BaAg2GeSSe3 in Cm was studied in HSE06, where its calculated bandgap energy equals 1.1 eV.
CCl2F3I in Cmce (+2.4% uniaxial strain along [001], other dimensions held) was studied in SOGGA11-X, where its calculated bandgap energy equals 5.3 eV.
Within HSE06+D3, C9H6FNO3Te in P-1 is found to have a calculated bandgap energy of 2.6 eV.
Within MS2, Ge₄Si₅C₃ in Cm, No. 8 (pressure: 4 GPa) is found to have a calculated bandgap energy of 0.0 eV.